DFT results

With r²SCAN with spin–orbit coupling, we obtain for famatinite Cu3SbS4 (I-42m) (r2SCAN structure) (remark: it has a gap, or nearly one, in some functional, so may be no metal) an average Fermi velocity of 2.48 ×10⁵ m/s.
Calculations on Li2AgGe (R-3m) (r2SCAN structure) with r²SCAN with spin–orbit coupling yield an average Fermi velocity of 9.26 ×10⁵ m/s.
Calculations on YCoAl2 (Cmcm) (r2SCAN structure, axes a < c < b) with r²SCAN with spin–orbit coupling yield an average Fermi velocity of 3.64 ×10⁵ m/s.
With hybrid DFT (HSE06), we obtain for Lu2Zn17 (R-3m) (r2SCAN structure) an average Fermi velocity of 8.70 ×10⁵ m/s.
Calculations on ullmannite-type NiSbSe (geometry optimized at the r²SCAN level) with LAK yield an average Fermi velocity of 3.89 ×10⁵ m/s.
Calculations on CrSi2-type tantalum digermanide (geometry optimized at the r²SCAN level) with r²SCAN with spin–orbit coupling yield an average Fermi velocity of 5.25 ×10⁵ m/s.
With hybrid DFT (HSE06), we obtain for Na (P63/mmc) (r2SCAN structure) an average Fermi velocity of 11.7 ×10⁵ m/s.
With LAK, we obtain for spinel copper cobalt sulfide (geometry optimized at the r²SCAN level) an average Fermi velocity of 2.92 ×10⁵ m/s.
With DFT (PBEsol), we obtain for V3CAs (Cmcm) (r2SCAN-relaxed structure, a < c < b) an average Fermi velocity of 2.84 ×10⁵ m/s.
With hybrid DFT (HSE06), we obtain for LuOs3B2 (P6/mmm) (geometry optimized at the r²SCAN level) an average Fermi velocity of 5.55 ×10⁵ m/s.
With DFT (r2SCAN), we obtain for LaNi2AsN (Cmcm) (r2SCAN structure, axes a < c < b) an average Fermi velocity of 3.01 ×10⁵ m/s.
With DFT (r2SCAN), we obtain for Cs7O (P-6m2) (geometry optimized at the r²SCAN level) an average Fermi velocity of 3.76 ×10⁵ m/s.
With LAK, we obtain for TaRhSi (Pnma) (r2SCAN-optimized geometry with lattice parameters b < a < c) an average Fermi velocity of 3.30 ×10⁵ m/s.
With DFT (r2SCAN), we obtain for Nb4AlC3 MAX phase (geometry optimized at the r²SCAN level) an average Fermi velocity of 4.29 ×10⁵ m/s.
Calculations on TaRuP (Pnma) (r2SCAN-optimized geometry with lattice parameters b < a < c) with DFT (PBEsol) yield an average Fermi velocity of 3.30 ×10⁵ m/s.
With r²SCAN with spin–orbit coupling, we obtain for K2Ni12As7 (P-6) (geometry optimized at the r²SCAN level) an average Fermi velocity of 2.63 ×10⁵ m/s.
With LAK, we obtain for CaIn (I4/mmm) (geometry optimized at the r²SCAN level) an average Fermi velocity of 7.15 ×10⁵ m/s.
Calculations on Li2Pd (P6/mmm) (r2SCAN structure) with LAK (remark: the lattice has imaginary phonons at 295 K in one or more functionals) yield an average Fermi velocity of 9.62 ×10⁵ m/s.
Calculations on W3CoB3 (Cmcm) (r2SCAN-relaxed structure, a < b < c) with DFT (r2SCAN) yield an average Fermi velocity of 3.56 ×10⁵ m/s.
Calculations on D019 MoIr3 (geometry optimized at the r²SCAN level) with hybrid DFT (HSE06) yield an average Fermi velocity of 6.50 ×10⁵ m/s.
Calculations on FeSi-type PtAl (geometry optimized at the r²SCAN level) with DFT (PBEsol) yield an average Fermi velocity of 5.96 ×10⁵ m/s.
With DFT (PBEsol), we obtain for Ru3Sn7 (Im-3m) (r2SCAN structure) an average Fermi velocity of 4.03 ×10⁵ m/s.
Calculations on Na2CdPb (F-43m) (r2SCAN structure) with LAK yield an average Fermi velocity of 7.74 ×10⁵ m/s.
Calculations on Sc3RhC4 (C2/m) (r²SCAN meta-GGA geometry, axes labelled b, a, c from longest to shortest) with DFT (r2SCAN) yield an average Fermi velocity of 3.50 ×10⁵ m/s.